Simulation summary

K2PdC2 (P-3m1), -1.2% uniaxial strain along [0001] by vdW-DF-cx -> lowest optical-branch frequency at the BZ center (negative for an imaginary mode) 49.82 cm^-1
MgSnO2 (P4/nmm) by PBE+D3(BJ) -> E_form -1.85 eV atom⁻¹
Ga4TeSe3 (P3m1), -0.5% uniaxial strain along [0001] by SevenNet-0+D3(BJ) (machine-learned potential) -> lowest optical-branch frequency at the BZ center (negative for an imaginary mode) 19.52 cm^-1
sphalerite-type CdTe, -0.8% uniaxial strain along [001] by PW91 -> calculated minimum vertical band gap 0.597 eV; vs expt.: unstrained CdTe (β, F-43m): band gap 1.44 eV (300 K)
TlRbAu2O4 (Amm2) by DFT (LDA) (remark: doubtful: it relaxed to a cell whose proportions differ from the given one's by over 8%) -> average volume per atom 18.1 Å³/atom
Ruddlesden–Popper K2La2Ti3O10 by DFT-PBE -> calculated band-gap energy 2.08 eV; vs expt.: band gap 3.6 eV (Ruddlesden-Popper, undoped)
PtPdSi2 (Pmc21) by DFT (LDA) -> crystallographic density Dx 10.20 g cm⁻³, average nearest-neighbor distance ⟨dNN⟩ 2.414 Å
Mn3RhN (Pm-3m) by DFT (LDA) (remark: doubtful: a missing or small moment may come from starting with too little spin, or none) -> bulk modulus B0 341 GPa
MnCoF4 (Cmm2), +1.6% uniaxial strain along [010], other dimensions held by DFT-PBE -> average nearest-neighbor distance ⟨dNN⟩ 2.070 Å, distance from manganese to the closest atom in its first coordination shell 2.120 Å, maximum first-shell bond length around manganese 2.155 Å
WMoTe4, ultrathin sheet, +1% biaxial strain in its plane by DFT-PBEsol -> ionization energy 4.84 eV
SnPbSi14 (P-42m) by DFT-PBEsol -> bulk modulus B0 82 GPa
ZrCl4 (P2/c) by PBE+D3(BJ) (remark: doubtful) -> electron effective mass m* 3.22 mₑ